First-principles data

Q: What does r2SCAN+SOC give for the (11-20) surface of RbWCl6 (R-3m) (9.5 Å film)?
A: The work function is 5.37 eV.

Q: What does r2SCAN give for a slab model of the (100) surface of Y₈Ti (~10 Å thick ({110} of the parent cubic lattice))?
A: The work function is 3.03 eV.

Task: estimate the PBEsol+U result for the (010) surface of GdSi (Pnma) (3.8 Å film).
Answer: work function 3.05 eV

Task: estimate the HSEsol result for a (101)-oriented Rh₄Ni surface (I4/m) (9.4 Å thin film).
Answer: work function 4.64 eV

Task: estimate the r2SCAN result for a (100)-oriented Co₂Pt surface (Pnma) (10.3 Å thin film).
Answer: work function 4.62 eV

Task: estimate the r2SCAN+SOC result for a (110)-oriented Ca₂BiAs surface (P4/mmm) (10.0 Å thin film).
Answer: work function 3.76 eV

Q: What does LDA give for a (110)-oriented VNi₂Al surface (P4/mmm) (9.3 Å thin film)?
A: The work function is 4.75 eV.

Task: estimate the vdW-DF2 result for the (110) surface of La2ZnIn (P4/mmm) (5.3 Å film) (remark: doubtful: the cells may differ in a second way, such as a distortion that only some of them made, so their differences needn't come from the stated change).
Answer: work function 3.33 eV

Task: estimate the sX-LDA result for a slab model of the (112̄0) surface of Ba₂Pt (around 9 angstroms thick, outermost platinum swapped out for copper) (remark: doubtful: this k-mesh is coarse for a metal).
Answer: work function 2.59 eV

Q: What does r2SCAN+D3(BJ) give for a (100)-oriented Hf₅C₄N surface (C2/m) (14.1 Å thin film)?
A: The work function is 4.12 eV.

Task: estimate the PBEsol+D3(BJ) result for a (001)-oriented CaCu₂In surface (Pmma) (21.5 Å thin film).
Answer: work function 3.49 eV

Q: What does PBEsol give for a (001)-oriented Fe₅Co₆Ga surface (Immm) (17.9 Å thin film)?
A: The work function is 5.07 eV.

Q: What does AM05 give for the (110) surface of TiPd3Zn2 (P4/mmm) (8.1 Å film) (remark: doubtful)?
A: The work function is 4.10 eV.

Task: estimate the BLYP result for a (100) film of BaSr8Ca4 (about 7 Å thick (on the ordered crystal's own axes), with Na for the outermost Ca).
Answer: work function 1.16 eV

Q: What does PBEsol give for a (100)-oriented Rh₂In₂Sn surface (P4/mbm) (3.5 Å thin film)?
A: The work function is 4.23 eV.

Task: estimate the HSE06 result for a (100)-oriented La₂Cu₂O₅ surface (Pbam) (5.4 Å thin film) (remark: doubtful).
Answer: work function 3.73 eV

Q: What does PBEsol give for a (101)-oriented MnFeAl₄ surface (P4/mmm) (11.3 Å thin film) (remark: doubtful)?
A: The work function is 4.20 eV.

Q: What does HSE06 give for a (001)-oriented Ti₅Co₆Cu surface (Immm) (6.0 Å thin film)?
A: The work function is 4.62 eV.

Q: What does TM give for a (101̄0)-oriented PtNi₂Al₃ surface (P3̄m1) (7.2 Å thin film)?
A: The work function is 4.58 eV.

Task: estimate the HSE06 result for a (100)-oriented Ru₂Ni₃Al₅ surface (Cmmm) (8.1 Å thin film).
Answer: work function 4.79 eV

Q: What does PBEsol give for a (112̄0)-oriented TaMoN₂ surface (P3̄m1) (4.3 Å thin film)?
A: The work function is 4.05 eV.

Task: estimate the r2SCAN+rVV10 result for the (110) surface of Sc2FePt (P4/mmm) (6.7 Å film).
Answer: work function 4.04 eV

Task: estimate the HSE06 result for the (010) surface of Pd4Ag (Immm) (7.8 Å film).
Answer: work function 4.97 eV

Task: estimate the r2SCAN result for a (110)-oriented ScAu₂Al surface (Fm3̄m) (9.2 Å thin film).
Answer: work function 4.11 eV

Task: estimate the r2SCAN result for the (100) surface of Sc3CAs (Cmcm) (3.5 Å film).
Answer: work function 2.98 eV

Q: What does r2SCAN give for a (110) film of CuAl5 (about 9 Å thick ({111} on the underlying cubic axes), with Ga for the outermost Al)?
A: The work function is 4.09 eV.

Q: What does PBEsol+D3(BJ) give for a (0001)-oriented MgCu₂Zn₄ surface (R3̄m) (18.5 Å thin film)?
A: The work function is 3.98 eV.

Q: What does PBEsol give for a slab model of the (110) surface of Ti₂MoMn₃ (around 8 angstroms thick, outermost manganese swapped out for rhenium)?
A: The work function is 5.00 eV.

Q: What does r2SCAN+rVV10 give for a (100)-oriented Ni₅Ga₂Si surface (I4/mmm) (5.4 Å thin film)?
A: The work function is 4.87 eV.

Task: estimate the PBEsol result for a (100)-oriented Zr₂ZnIn surface (I4/mmm) (6.5 Å thin film).
Answer: work function 3.79 eV

Q: What does vdW-DF2 give for a (010)-oriented Sr₂Pt₂In surface (C2/c) (8.9 Å thin film)?
A: The work function is 2.59 eV.

Q: What does r2SCAN+SOC give for the (110) surface of MgZr2Mo (P4/mmm) (9.6 Å film)?
A: The work function is 4.18 eV.